First-principles data

H2* dissociation to 2 H* on N(CH3)2/Mo(321) at a coverage of 3.6 N(CH3)2/nm², slab cell with a surface area of 1.11 nm² / optB88-vdW//rev-vdW-DF2 (remark: the same calculation in rev-vdW-DF2 missed its lab check on clean surfaces' barriers) / reverse activation barrier from the separately adsorbed products 1.39 eV / energy of the transition state relative to the gas-phase reactant -0.23 eV / energy of the transition state less that on the clean surface, both relative to the gas 0.13 eV
amorphous multicomponent oxide with In, Ga and Zn cations in a mole ratio of 3:1:1, O atom (bonded to 3 In; 3.19 Å from the defect) at interstitial H (charge -1; as H on metal; nearest metals Zn at 1.6 Å, In at 1.9 Å, In at 3.0 Å, In at 3.4 Å and In at 3.5 Å) / HSE06 on r2SCAN geometries (remark: such values missed their lab check; a learned potential made the glass; usually not the lowest form at this charge) / quadrupole coupling C_Q of ¹⁷O 3.97 MHz
clean Ru(0001), band of the antisymmetric C-H stretch of CH3 bonded to C (4 modes per cell) at the reacting site after the step ZnEt* → Zn* + Et* (earlier: ZnEt2 dissociates at its bond to Et), 1.0 nm² per periodic cell / rev-vdW-DF2 (remark: the product may have lower forms) / mean length of the stretching bonds 1.102 Å
clean TiN(100) surface, surface Ti atom (bonded to 5 N, and to O and Al of the adsorbate; 0.1 Å below the adsorbate-free surface's top heavy atom) beside the adsorbed product of the step AlMe2(OiPr) → AlMe(OiPr)* + Me*, at a coverage of 0.86/nm² / r2SCAN ΔSCF on r2SCAN+rVV10 geometries (remark: its lab check passed, but had no case like this; the program warned about the relaxation's electronic state; its calibration, in a metal, may not carry over; the product may have lower forms) / core-level Ti 2p3/2 binding energy (from the Fermi level, calibrated to one measured line) 454.50 eV